Computed values

[transition-state theory on PBEsol] single Ru adatom at an A step (with a square microfacet), with Bi in every third site of its edge, of Ru(0001) (remark: the same calculation in r2SCAN+rVV10 missed its lab check on barriers; the adatom is metastable, as it's lower once it enters or rearranges the surface; functionals disagree on its spin; the added element's arrangement is assumed; the prefactor is assumed, and may be tenfold off): rate per path of descending the step by exchange (25 °C) = 450000 s⁻¹, rate per path of descending the step by exchange (100 °C) = 1.1e+07 s⁻¹, rate per path of descending the step by exchange (250 °C) = 3.9e+08 s⁻¹, rate per path of descending the step by exchange (400 °C) = 2.9e+09 s⁻¹
[DFT-r2SCAN] Pca2₁ HfO2 with 6.25% Ca on cation sites, compensated by vacancies on 3.12% of O sites, fully relaxed (zero stress), one Hf30Ca2O62 SQS realization, single ferroelectric domain, Voigt axes 1 ∥ long lattice vector and 3 ∥ P counted from fluorite (remark: not checked against measurements): piezoelectric constant d33 = -1.2 pm/V, piezoelectric constant d31 = -2.6 pm/V, piezoelectric constant d32 = -2.4 pm/V, piezoelectric constant d15 = -3.3 pm/V, piezoelectric constant d24 = 5.8 pm/V, piezoelectric constant d33,f of a clamped film (along c) = -2.74 pm/V
[transition-state theory on rev-vdW-DF2//r²SCAN+rVV10] Cl-covered Ge(001)-2×1, reaction H2(g) + Cl* → H* + HCl(g) (exchange with a surface group; the two bonds swap partners) at a surface Sn atom next to Ge, 2.56 nm² cell (remark: not checked against measurements): log10 of the rate of crossing the barrier in s⁻¹ (from the gas at 1 Torr, per free site, 300 °C) = -9.5, log10 of the rate of crossing the barrier in s⁻¹ (from the gas at 1 Torr, per free site, 400 °C) = -7.5, log10 of the rate of crossing the barrier in s⁻¹ (from the gas at 1 Torr, per free site, 500 °C) = -6.0
[transition-state theory on optB88-vdW//r²SCAN+rVV10] amorphous Al2O3 with 7.2 OH per nm², carrying the product of MoF6 → MoF5* + F* (with one of the surface's O pulled off it and onto the Mo in the product's settled form, so that the unit has no bond to the surface), reaction MoOF5* + H2 → MoHF5(OH)*, 1.11 nm² cell, gas at 10 Pa (remark: not checked against measurements; one patch of a glass that a learned potential made; the precursor's own reaction is doubtful; the product can fall back, so it assumes a further step that takes 1 s; the slab has a lower form; with estimated vibrations): log10 of the net rate per site in s⁻¹, ignoring competing reactions (150 °C) = -28.1, log10 of the net rate per site in s⁻¹, ignoring competing reactions (250 °C) = -24.9, log10 of the net rate per site in s⁻¹, ignoring competing reactions (350 °C) = -22.8, log10 of the net rate per site in s⁻¹, ignoring competing reactions (450 °C) = -21.3
[HSE06 (partly with r²SCAN force constants) + T-matrix and Boltzmann transport] AlN (aluminum nitride), As on the Al site, defects of charge +2 at 1×10²⁰ cm⁻³, no scattering by free electrons or holes, mean over crystal directions (remark: the same calculation in r2SCAN missed its lab check on dopants that give free carriers; the defect's scattering is probably a little low): reduction of the lattice thermal conductivity at 300 K = 47 %, added thermal resistivity at 300 K = 2.6 m K/kW
[HSE06 on r²SCAN geometries] a-In–Ga–Zn–O with cation ratio In:Ga:Zn = 1:3:2, In atom (neighbours O at 2.05, 2.19, 2.20, 2.20, 2.29 and 2.31 Å; nearest metal Zn at 2.96 Å; 3.79 Å from the defect) at an O vacancy (charge +1; the missing O was bonded to 2 Ga and 2 Zn; nearest metals Zn at 1.6 Å, Ga at 1.8 Å, Ga at 2.3 Å, Zn at 2.4 Å and Ga at 3.4 Å) (remark: not checked against measurements; a learned potential made the glass; this method's Ga and In couplings were 30 to 70% too small in two measured radicals; the isotropic part lacks core polarization; this form is never the stable one in HSE06): isotropic ¹¹⁵In hyperfine coupling = 43.9 MHz, principal ¹¹⁵In hyperfine value (smallest in size) = 42.9 MHz, principal ¹¹⁵In hyperfine value (middle in size) = 43.3 MHz, principal ¹¹⁵In hyperfine value (largest in size) = 45.5 MHz
[B3LYP-D4/C-PCM with 12 explicit outer waters] [GeF2(OH)2(H2O)2]⁰(aq), octahedrally coordinated, singlet spin state: mean bond length from Ge to F = 1.856 Å, mean bond length from Ge to hydroxide = 1.837 Å, mean bond length from Ge to water = 1.971 Å, number of hydrogen bonds donated to the outer waters = 5, number of hydrogen bonds accepted from the outer waters = 5
[one-shot HSE06 on r²SCAN+rVV10 orbitals and geometries] isolated slab with 8 metal-atom layers built from bulk ferroelectric Pca21 HfO2 in the (101) orientation, polar axis [001], NH3-covered surfaces (1 NH3/36 Å² each) (remark: this method missed its lab check; it may have no barrier to the lower form; sensitive to the arrangement of H; only metastable; the k-mesh can miss a band edge): ionisation energy (from the bulk band edge, polarization's positive face) = 6.19 eV, ionisation energy (from the bulk band edge, polarization's negative face) = 8.44 eV
[PBE0-D3(BJ)/SMD//B3LYP-D4 with 12 explicit outer waters] reaction [Fe(H2O)6]³⁺ + C6H4NO2⁻ ⇌ [Fe(C6H4NO2)(H2O)4]²⁺ + 2 H2O in aqueous solution, ligand, in any protonation state: picolinate (remark: the same calculation in ωB97M-V/SMD missed its lab check; the method's mean absolute error on like measurements is 2.2 log units): log10 of the binding constant at 25 °C = 11.2
[PBEsol on HSE06 geometries] β-gallium oxide (space group C2/m, No. 12), interstitial N, charge +2, spin 1/2, about C1 symmetry, nucleus: Ga with 3 O at 1.79 to 1.82 Å and 1 N at 1.98 Å, 1.98 Å from the atom with the most spin: quadrupole coupling eQVzz/h of ⁶⁹Ga = 54.3 MHz, net spin on the atom (in its Voronoi cell) = 0.002 electrons
[LAK ΔSCF on r²SCAN geometries] a-In–Ga–Zn–O with cation ratio In:Ga:Zn = 1:1:4, O atom (of those within 4 Å) whose 1s level changes most at an O vacancy holding one H (charge -1; with two electrons trapped on metals) (remark: not checked against measurements; a learned potential made the glass; most sites may ionize in a larger cell; some sites include a lasting rearrangement of the glass; most sites are probably less stable than at charge +1): scatter (1σ) of the core-level O 1s binding-energy shift (over 12 sites) = 0.56 eV
[LC-ωPBE-D3(BJ)/SMD//B3LYP-D4] aqueous cleavage of the Si-O bond of SiF3-OH by OH⁻, 3 additional explicit H₂O, etchant at 1 mol L⁻¹, associative reaction path (remark: this method missed its lab check): Gibbs energy of the reactant complex relative to the separated reactants (25 °C) = -42.5 kJ/mol, Gibbs energy of the first transition state relative to the separated reactants (Si-O forms and 2 H transfers, 25 °C) = -0.1 kJ/mol, Gibbs energy of the first intermediate relative to the separated reactants (adduct, 25 °C) = -73.5 kJ/mol, Gibbs energy of the second transition state relative to the separated reactants (Si-O forms, 25 °C) = -34.7 kJ/mol, Gibbs energy of the second intermediate relative to the separated reactants (adduct, 25 °C) = -39.5 kJ/mol, Gibbs energy of the third transition state relative to the separated reactants (2 H transfers, 25 °C) = -12.5 kJ/mol
[LC-ωPBE-D3(BJ)/SMD//B3LYP-D4 with no outer waters and a literature proton hydration energy] aqueous equilibrium [Ge(C4H4O6)(OH)3(H2O)]⁻ ⇌ [Ge(C4H3O6)(OH)3]²⁻ + H2O + H⁺, ligand, in any protonation state: L-tartrate (remark: the same calculation in ωB97M-V/SMD missed its lab check; the method's mean absolute error on like measurements is 4.1 log units): pKa at 25 °C = 1.1
[DFT-r2SCAN] a-In–Ga–Zn–O with cation ratio In:Ga:Zn = 2:2:1, In atom (bonded to 5 O and 1 H; to 5 O without the defect; 2.00 Å from the defect) at interstitial H (charge -1; as H on metal; nearest metals In at 1.9 Å, In at 2.0 Å, Zn at 2.5 Å, Ga at 2.7 Å and Zn at 3.1 Å) (remark: such values missed their lab check, which had only other elements; a learned potential made the glass; usually not the lowest form at this charge; includes a lasting rearrangement of the glass): quadrupole coupling C_Q of ¹¹⁵In = -198 MHz, field-gradient asymmetry η = 0.55
[r²SCAN with semicore states] amorphous InGaZnO4, 24 In atoms, defect-free quenched configuration #2 (remark: such values missed their lab check, which had only other elements; a learned potential made the glass): mean size of the quadrupole coupling C_Q of ¹¹⁵In (over all) = 209 MHz, mean size of the quadrupole coupling C_Q of ¹¹⁵In (over the 12 bonded to 5 O) = 244 MHz, mean size of the quadrupole coupling C_Q of ¹¹⁵In (over the 12 bonded to 6 O) = 174 MHz
[HSE06 + Boltzmann transport with a constant relaxation time] NiBi2 (space group C2/m, No. 12), r2SCAN-relaxed structure, b < c < a (remark: the same calculation in r2SCAN missed its lab check on Hall coefficients for a constant mean free path; the mean Hall coefficient's sign depends on the scattering that is assumed): ordinary weak-field Hall coefficient at 295 K (negative if electron-like) (averaged over directions) = -0.502 ×10⁻¹⁰ m³/C